Calculated properties

| Compound | System | Method | Remark | Energy relative to the wurtzite phase [meV per formula unit] |
|---|---|---|---|---|
| Be-Sn co-doped h-BN-like AlN (4.17% Be, 4.17% Sn of cation sites), constrained to be planar | stress-free, Al44Be2Sn2N48 SQS supercell, one configuration | HSE06 on r2SCAN+rVV10 geometries | not checked against measurements | 243.6 |